DFT results

We ran RPBE//rev-vdW-DF2 on an adlayer of acac on Co/Si-terminated CoSi2(110) (1.21 nm² cell, acac: acetylacetonate) (remark: not checked against measurements; the surface itself rearranges; at best metastable in rev-vdW-DF2; a forced packing, past saturation) and found that its average formation energy per adsorbate at a coverage of 5.8 nm⁻², relative to gas-phase CH₄, H₂O and H₂ is 8.09 eV.